DFT results

| crystal | system | method | remark | result |
|---|---|---|---|---|
| gas-phase dissociation MgH(iPr) → MgH + iPr | - | r²SCAN-D4//ωB97X-D3(BJ) | not checked against measurements | BDE(0 K) 1.82 eV |
| ceria (CeO₂) | Moᵢ | DD-RSH-CAM | this charge state isn't settled | d_NN(Mo–O) at q = +6 1.78 Å; d_NN(Mo–O) at q = +4 2.11 Å; d_NN(Mo–O) at q = +3 2.18 Å; d_NN(Mo–O) at q = +2 2.21 Å |
| displacement of 2 H₂O from aqueous [Al(H₂O)₆]³⁺ by one C₅H₇O₂⁻ anion to form [Al(C₅H₇O₂)(H₂O)₄]²⁺ | ligand, in any protonation state: acetylacetonate | ωB97M-V/C-PCM//B3LYP-D4 with no outer waters | the same calculation in ωB97M-V/SMD missed its lab check | log10 of the stability constant at 25 °C 33.3 |
| reaction HCl* → Cl* + H* on Si-terminated tetragonal MoSi2(112) precovered with 8.1 Cl per nm² | slab cell with a surface area of 1.24 nm² | harmonic transition-state theory on optB88-vdW//rev-vdW-DF2 | the same calculation in rev-vdW-DF2 missed its lab check on clean surfaces' barriers; the surface itself rearranges; the layer has a lower arrangement that the search missed; counts from the reactant's rearranged layer; the top may be too high, as its layer is in a higher form than the reactant's; may include a further rebuilding of the surface | lg(k_rev/s⁻¹) at 300 °C, site-normalised, unit coverages 3.5 |